Computed values

crystal & system & theory & remark & EA [eV] \\
\hline
GeSb$_2$Se$_4$ & atomically thin sheet & revPBE & doubtful & 5.55 \\
ordered HfS$_{0.5}$Se$_{1.5}$ & atomically thin sheet & PBEsol & - & 5.10 \\
MoSe$_2$ & atomically thin sheet, +3% biaxial strain in its plane & HSE06 & - & 4.32 \\
SnS & sheet & PBEsol & - & 3.20 \\
NaNbCl$_6$ & atomically thin sheet, -1.5% biaxial strain in its plane & r²SCAN+D3(BJ)-ATM & - & 5.35 \\
CdI$_2$ & atomically thin sheet, -1% biaxial strain in its plane & PW91 & - & 3.97 \\
ZrSn$_3$S$_8$ & atomically thin sheet & HSE06@PBE & - & 5.54 \\
ZrSnS4 & sheet & HSE06 & - & 6.14 \\
Sc2Se2Te & sheet & HSE03 & doubtful & 4.70 \\
SnGeSe2 & sheet, +2.4% biaxial strain in its plane & LAK & doubtful & 3.49 \\
GaSe & atomically thin sheet & PBEsol & doubtful & 3.90 \\
Sn$_3$S$_5$Se & atomically thin sheet & r²SCAN & doubtful & 5.24 \\
In$_5$GaTe$_2$Se$_4$ & atomically thin sheet, +3% biaxial strain in its plane & HSE06+D3(BJ) & doubtful & 4.46 \\
MoS2 & sheet & rev-vdW-DF2 & - & 4.24 \\
NiCl$_2$ & atomically thin sheet & LDA & - & 5.48 \\
BiPTa2O4S4 & sheet & HSE06 & doubtful & 3.65 \\
Sb$_2$SeTe$_2$ & atomically thin sheet, +0.75% uniaxial strain along a shortest lattice vector & r²SCAN+D3(BJ) & doubtful & 4.20 \\
Cr$_2$F$_3$Cl$_3$ & atomically thin sheet, +0.8% uniaxial strain in its plane, at right angles to a shortest lattice vector & PBEsol & doubtful & 4.76 \\
ordered SnS$_{1.5}$Se$_{0.5}$ & atomically thin sheet & LDA & - & 5.48 \\
ordered W$_{0.5}$Mo$_{0.5}$O$_3$ & atomically thin sheet, +1.5% uniaxial strain along a shortest lattice vector, other dimensions held & HSE06 & doubtful & 6.81 \\
WSe2 & sheet & r²SCAN & - & 3.69 \\
InSbSe$_2$Te & atomically thin sheet, on the lattice of BiSbSe2Te & LDA & doubtful & 4.99 \\
GeBi2S2Te2 & sheet & PBEsol & doubtful & 5.21 \\
ordered SnS$_{1.25}$Se$_{0.75}$ & atomically thin sheet & HSE06@PBE & doubtful & 4.90 \\